First-principles data

Q: What does HSE06 hybrid DFT give for the S-Ge pair (S_N–Ge_Al) in wurtzite aluminum nitride (charge +1, spin 1/2, about Cs symmetry, nucleus: Al with 4 N at 1.88 to 1.92 Å, 2.67 Å from the atom with the most spin, mean of 2 alike) (remark: this charge is never the stable one; the isotropic part lacks core polarization)?
A: The isotropic ²⁷Al HFCC is -13.0 MHz and the b(²⁷Al) = (A∥ − A_iso)/2 is 2.98 MHz.

Task: estimate the PBEsol on HSE06 geometries result for the H-N pair (H_i–N_O) in theta-alumina (charge -1, spin 1/2, on the O site with 3 Al at a mean 1.83 Å, about Cs symmetry, nucleus: Al with 6 O at 1.78 to 2.03 Å, 4.69 Å from the atom with the most spin) (remark: this charge is never the stable one; the isotropic part lacks core polarization).
Answer: isotropic ²⁷Al HFCC 86.3 MHz and b(²⁷Al) = (A∥ − A_iso)/2 1.93 MHz